compound & space group & case & theory & remark & result & observed \\
\hline
TaWGe & P4/nmm & on the lattice of TaVGe & r²SCAN+SOC & - & calculated E_gap 0.00 eV & - \\
RhPt₃Zn₄ & No. 123 & +3% shear deformation between [100] and [001] & DFT-r2SCAN & - & lowest ω_opt(Γ) (< 0 if imaginary) 70.63 cm^-1 & - \\
Ba3SnTi2O9 & P-3m1 & - & DFT-HSE06 & - & calculated smallest direct gap 4.190 eV & - \\
RhPdAg₄ & No. 47 & - & DFT-HSE06 & - & calculated E_gap 0.00 eV & - \\
Na₂GeClBr₃ & No. 71 & - & DFT-r2SCAN & - & lowest ω_opt(Γ) (< 0 if imaginary) -85.51 cm^-1 & - \\
CaAl₂La & No. 225 & - & DFT (LDA) & without LO-TO splitting & highest phonon wavenumber at q = 0 (without LO–TO splitting) 228 cm^-1 & - \\
GaAl₂P₃ & No. 156 & -2.4% uniaxial deformation along [0001], cell otherwise fixed & DFT-HSE06 & - & calculated smallest direct gap 2.853 eV & - \\
ordered In₀.₈Ga₀.₂As₀.₆Sb₀.₄ & No. 160 & - & N12 & - & volume per atom 29.7 Å³ per atom & - \\
Cs4CdHgBr2 & Amm2 & - & DFT-PBEsol & - & volume per atom 49.2 Å³ per atom & - \\
Ti₃IrCuIn₃ & No. 174 & - & r²SCAN+SOC & - & volume per atom 17.5 Å³ per atom & - \\
BeCd₄S₄Se & No. 160 & - & MACE-MPA-0 (machine-learned potential) & - & G_VRH 12.56 GPa; Young's modulus (Voigt–Reuss–Hill average) 34.90 GPa; elastic tensor component C11 64.55 GPa; elastic tensor component C12 46.09 GPa; elastic tensor component C13 37.65 GPa; elastic tensor component C33 109.1 GPa & - \\
InGa₂P₃ & No. 36 & - & DFT-r2SCAN & - & static dielectric constant κ 11.6 & - \\
LuRh₂PtB & No. 123 & - & rev-vdW-DF2 & - & DOS near EF (about ±0.2 eV) 0.057 states/eV per atom; G_VRH 85.13 GPa; Young's modulus (Voigt–Reuss–Hill average) 223.9 GPa; elastic tensor component C11 345.2 GPa; elastic tensor component C12 133.9 GPa; elastic tensor component C13 117.5 GPa & - \\
CaGeF₆ & No. 225 & - & DFT-PBEsol & doubtful: two programs disagree under PBEsol & lowest ω_opt(Γ) (< 0 if imaginary) -25.03 cm^-1 & - \\
LuPd₂Ga₂ & No. 139 & - & MS2 & - & DOS near EF (about ±0.2 eV) 0.576 states/eV per atom & - \\
MgRuGa & No. 47 & ε_biax = +0.8% in the (100) plane & MACE-MPA-0 (machine-learned potential) & without LO-TO splitting & highest phonon wavenumber at q = 0 (without LO–TO splitting) 262 cm^-1 & - \\
YNiHgSi₂ & No. 119 & - & DFT-HSE06 & - & calculated E_gap 0.00 eV & - \\
Hf2ZrS4Te2 & P3m1 & at 1 GPa & SCAN+rVV10 & - & volume per atom 24.2 Å³ per atom & - \\
cubic CdS & No. 216 & - & PBEsol on HSE06 bands + spin-orbit coupling & - & one-third of the trace of the electron mobility tensor at room temperature 415.4 cm²/Vs; μn (∥ stress, 300 K) 415.4 cm²/Vs; μn (⊥ stress, avg., 300 K) 415.4 cm²/Vs; direction-averaged hole drift mobility at room temperature 29.71 cm²/Vs; μh along the stress axis at room temperature 29.71 cm²/Vs; mean transverse hole mobility μh (⊥ loading axis, T = 300 K) 29.71 cm²/Vs & electron mobility = 20 cm²/(V s) (sphalerite); CdS (hexagonal, P63mc): hole mobility = 50 cm²/(V s) (300 K, highest reported) \\
Na2LaScSeS3 & Pm & +2% biaxial strain in the (010) plane, other dimensions held & PET-OMat-S (machine-learned potential) & - & ΔE vs. the undeformed cell 5.567 meV/atom; avg. in-plane stress (+ = tension) 1.788 GPa & - \\
ZrVGa & No. 129 & - & DFT-r2SCAN & - & volumetric mass density 6.824 g/cm^3; ⟨dNN⟩ 2.670 angstrom; unit-cell edge length a 3.741 angstrom; lattice parameter c 7.367 angstrom; average distance from the Ga site to its 9 nearest neighbors 2.715 angstrom & - \\
CaLaPTe & No. 160 & - & DFT-HSE06 & - & calculated E_gap 1.39 eV & - \\
Mg₂Sc₂Ag₃Zn & No. 115 & - & rev-vdW-DF2 & - & formation energy from the elements -0.31 eV per atom & - \\
ZrSnPtS6 & Cm & - & DFT (LDA) & - & calculated smallest direct gap 1.278 eV & - \\